Calculated properties

At the DD-PBE0 on HSE06 geometries level, C on O's site next to Ga on Al's site in α-Al2O3 (R-3c) (charge 0, spin 1, about C1 symmetry, nucleus: Al with 5 O at 1.82 to 2.05 Å and 1 C at 2.13 Å, 2.13 Å from the atom with the most spin) (remark: the isotropic part lacks core polarization) shows an isotropic hyperfine parameter a for ²⁷Al of 32.1 MHz and a ²⁷Al anisotropic hyperfine constant b (A∥ = a + 2b) of 6.46 MHz.
According to HSE06 hybrid DFT, the titanium–scandium complex (Ti_Al–Sc_Al) in AlN (charge -1, spin 1, about Cs symmetry, nucleus: Al with 4 N at 1.85 to 1.92 Å, 3.27 Å from the atom with the most spin, mean of 2 alike) (remark: the isotropic part lacks core polarization) has an isotropic hyperfine parameter a for ²⁷Al of 2.79 MHz and a ²⁷Al anisotropic hyperfine constant b (A∥ = a + 2b) of 0.34 MHz.